Simulation summary

r2SCAN predicts that MnTi2O4 (space group #58) has a highest magnetic moment on any atom of 3.90 Bohr magnetons, a spontaneous magnetization of 0.45 T and an energy of the lowest non-ferromagnetic order relative to the ferromagnetic state of 5 meV per magnetic atom.
r2SCAN+rVV10 gives Cu3Sc5In2S10 (space group #156) a ΔEf of -1.51 eV/atom.